| Compound | System | Method | Remark | Shortest edge length of the pseudo-cubic unit cell [Å] | Intermediate pseudo-cubic cell parameter [Å] | Longest pseudocubic lattice constant [Å] |
|---|---|---|---|---|---|---|
| Ce-substituted ZrO2 (monoclinic, P21/c) with a Ce cation fraction of 12.5% | Zr28Ce4O64 SQS supercell, one configuration, matched to the polar phase's (001) plane at +2% biaxial strain, own lowest-energy orientation | PBEsol | not checked against measurements | 5.199 | 5.204 | 5.395 |
| monoclinic (P21/c) HfO2 with Gd on 6.25% of the cation sites, Ce on 3.12% of the cation sites and compensating vacancies on 1.56% of the O sites | stress-free, one quasi-random Hf29Gd2CeO63 cell | r²SCAN+rVV10 | not checked against measurements | 5.123 | 5.212 | 5.278 |
| La/Mo co-doped tetragonal HfO2 (P42/nmc) with 6.25% La and 3.12% Mo on the cation sites | fully relaxed Hf29La2MoO64 supercell, one special quasi-random structure | HSE06 | not checked against measurements; the tetragonal cell is distorted, and is tetragonal only on average | 5.118 | 5.134 | 5.231 |
| antipolar orthorhombic (Pbca) HfO2 with Te on 12.5% of the cation sites | stress-free, one quasi-random Hf28Te4O64 cell | LDA | not checked against measurements | 4.987 | 5.038 | 5.211 |
| oxygen-deficient m-Hf0.5Zr0.5O2, S.G. P21/c, 1.56% of the oxygen sublattice vacant without charge compensation | fully relaxed Hf16Zr16O63 supercell, one special quasi-random structure | LDA | not checked against measurements | 5.063 | 5.166 | 5.214 |
| tetragonal polymorph of ZrO2 (P42/nmc) with titanium replacing 6.25% of the host cations | Zr30Ti2O64 SQS supercell, one configuration, matched to the polar phase's (111) plane at -1% biaxial strain, own lowest-energy orientation | r²SCAN+rVV10 | not checked against measurements | 5.063 | 5.066 | 5.223 |
| monoclinic (P21/c) Hf0.5Zr0.5O2 with Ge on 6.25% of the cation sites | clamped to the polar phase's (001) plane at +2% biaxial strain, in its own lowest orientation, one quasi-random Hf15Zr15Ge2O64 cell | r2SCAN | not checked against measurements | 5.110 | 5.129 | 5.408 |
| polar orthorhombic Hf0.5Zr0.5O2 (space group Pca2₁) | Hf16Zr16O64 SQS supercell, one configuration, matched to the polar phase's (111) plane at 0% biaxial strain, own lowest-energy orientation | r²SCAN+rVV10 | not checked against measurements | 5.041 | 5.063 | 5.249 |
| tetragonal P42/nmc ZrO2 | epitaxially strained to the (011) plane of the polar phase at -2% biaxial strain, in its own lowest-energy orientation | r2SCAN | not checked against measurements | 5.076 | 5.076 | 5.180 |
| HfO2:Mg (6.25 cat%) in the monoclinic P21/c phase with compensating V_O on 3.12% of sites | Hf30Mg2O62 SQS supercell, one configuration, matched to the polar phase's (001) plane at +2% biaxial strain, own lowest-energy orientation | r²SCAN+rVV10 | not checked against measurements | 5.105 | 5.124 | 5.308 |
| Hf0.5Zr0.5O2:La (6.25 cat%) in the monoclinic P21/c phase with compensating V_O on 1.56% of sites | Hf15Zr15La2O63 SQS supercell, one configuration, matched to the polar phase's (001) plane at -2% biaxial strain, own lowest-energy orientation | r2SCAN | not checked against measurements | 4.976 | 5.192 | 5.392 |
| polar orthorhombic Hf0.5Zr0.5O2 (space group 29) with cation-site Ga at 6.25% and compensating O vacancies on 1.56% of the O sublattice | Hf15Zr15Ga2O63 SQS supercell, one configuration, matched to the polar phase's (001) plane at 0% biaxial strain, own lowest-energy orientation | r2SCAN | not checked against measurements | 5.038 | 5.074 | 5.264 |
| indium-doped tetragonal HfO2 (space group P42/nmc) with In on 6.25% of its cation sites and compensating vacancies on 1.56% of its O sites | fully relaxed Hf30In2O63 supercell, one special quasi-random structure | r²SCAN+rVV10 | not checked against measurements; the tetragonal cell is distorted, and is tetragonal only on average | 5.057 | 5.078 | 5.178 |
| ZrO2:Gd,Ta (12.5 and 12.5 cat%, respectively) in the monoclinic P21/c phase | fully relaxed Zr24Gd4Ta4O64 supercell, one special quasi-random structure | r²SCAN+rVV10 | not checked against measurements | 5.138 | 5.265 | 5.281 |
| 12.5% Si-substituted monoclinic ZrO2, P21/c, with dopant layers occupying successive neighbouring cation planes perpendicular to c of the polar phase | Zr28Si4O64 supercell, zero stress | LDA | not checked against measurements; the monoclinic phase is strongly distorted | 4.988 | 5.087 | 5.305 |
| Si:ZrO2 in the antipolar Pbca phase, 6.25 cation% Si | Zr30Si2O64 SQS supercell, one configuration, matched to the polar phase's (001) plane at +1% biaxial strain, own lowest-energy orientation | LDA | not checked against measurements | 4.916 | 5.054 | 5.289 |
| Sn:ZrO2 in the antipolar Pbca phase, 6.25 cation% Sn | fully relaxed Zr30Sn2O64 supercell, one special quasi-random structure | PBEsol | not checked against measurements | 5.022 | 5.071 | 5.246 |
| Y,F-codoped monoclinic ZrO2 (P21/c) with Y on 6.25% of cation sites and F on 3.12% of anion sites | fully relaxed Zr30Y2O62F2 supercell, one special quasi-random structure | r²SCAN+rVV10 | not checked against measurements | 5.159 | 5.232 | 5.325 |
| polar orthorhombic Hf0.5Zr0.5O2 (space group 29) with cation-site Y at 6.25% and compensating O vacancies on 1.56% of the O sublattice | Hf15Zr15Y2O63 SQS supercell, one configuration, matched to the polar phase's (001) plane at -1% biaxial strain, own lowest-energy orientation | PBEsol | not checked against measurements | 4.999 | 5.119 | 5.201 |
| monoclinic (P21/c) HfO2 with Si on 6.25% of the cation sites | clamped to the polar phase's (111) plane at -1% biaxial strain, in its own lowest orientation, one quasi-random Hf30Si2O64 cell | PBEsol | not checked against measurements; the monoclinic phase is strongly distorted | 5.005 | 5.138 | 5.364 |
| monoclinic (P21/c) HfO2 with Y on 6.25% of the cation sites and compensating vacancies on 1.56% of the O sites | clamped to the polar phase's (111) plane at +2% biaxial strain, in its own lowest orientation, one quasi-random Hf30Y2O63 cell | LDA | not checked against measurements | 4.908 | 5.063 | 5.273 |
| La/Nb co-doped tetragonal ZrO2 (P42/nmc) with 6.25% La and 6.25% Nb on the cation sites | fully relaxed Zr28La2Nb2O64 supercell, one special quasi-random structure | LDA | not checked against measurements | 5.056 | 5.091 | 5.125 |
| strontium-doped tetragonal Hf0.5Zr0.5O2 (space group P42/nmc) with Sr on 3.12% of its cation sites and compensating vacancies on 1.56% of its O sites | Zr16Hf15SrO63 SQS supercell, one configuration, matched to the polar phase's (111) plane at +3% biaxial strain, own lowest-energy orientation | r2SCAN | not checked against measurements; the tetragonal cell is distorted, and is tetragonal only on average | 5.136 | 5.176 | 5.253 |
| monoclinic (P21/c) HfO2 with Sc on 6.25% of the cation sites and compensating vacancies on 1.56% of the O sites | clamped to the polar phase's (001) plane at -1% biaxial strain, in its own lowest orientation, one quasi-random Hf30Sc2O63 cell | PBEsol | not checked against measurements | 4.967 | 5.169 | 5.302 |
| tetragonal (P42/nmc) Hf0.5Zr0.5O2 with Er on 6.25% of the cation sites and compensating vacancies on 1.56% of the O sites | clamped to the polar phase's (111) plane at 0% biaxial strain, in its own lowest orientation, one quasi-random Hf15Zr15Er2O63 cell | PBEsol | not checked against measurements | 5.069 | 5.082 | 5.167 |
| tetragonal Hf0.5Zr0.5O2 in P42/nmc with La at 6.25% and Ge at 3.12% of the cation sites and O vacancies at 1.56% of the O sites for charge neutrality | fully relaxed Zr15Hf14La2GeO63 supercell, one special quasi-random structure | r2SCAN | not checked against measurements | 5.119 | 5.120 | 5.210 |
| ZrO2:Al (6.25 cat%) in the monoclinic P21/c phase with compensating V_O on 1.56% of sites | Zr30Al2O63 SQS supercell, one configuration, matched to the polar phase's (111) plane at +3% biaxial strain, own lowest-energy orientation | PBEsol | not checked against measurements | 4.982 | 5.142 | 5.311 |
| P42/nmc tetragonal ZrO2:(La,F), La on 6.25% of cation sites, F on 3.12% of anion sites | fully relaxed Zr30La2O62F2 supercell, one special quasi-random structure | LDA | not checked against measurements | 5.067 | 5.089 | 5.143 |
| antipolar Pbca Hf0.5Zr0.5O2 co-doped with 3.12% Y and 3.12% Ga on the cation sublattice and charge-compensated by 1.56% vacancies on the O sublattice | fully relaxed Hf15Zr15YGaO63 supercell, one special quasi-random structure | LDA | not checked against measurements | 4.974 | 5.028 | 5.188 |
| antipolar orthorhombic (Pbca) HfO2 with Sr on 3.12% of the cation sites and compensating vacancies on 1.56% of the O sites | clamped to the polar phase's (001) plane at -3% biaxial strain, in its own lowest orientation, one quasi-random Hf31SrO63 cell | LDA | not checked against measurements | 4.833 | 5.037 | 5.237 |
| polar orthorhombic (Pca21) ZrO2 with Ge on 6.25% of the cation sites | clamped to the polar phase's (001) plane at +1% biaxial strain, in its own lowest orientation, one quasi-random Zr30Ge2O64 cell | PBEsol | not checked against measurements | 5.007 | 5.083 | 5.332 |
| polar orthorhombic HfO2 (space group Pca2₁) | epitaxially strained to the (101) plane of the polar phase at +2% biaxial strain, in its own lowest-energy orientation | r²SCAN+rVV10 | not checked against measurements | 5.053 | 5.119 | 5.242 |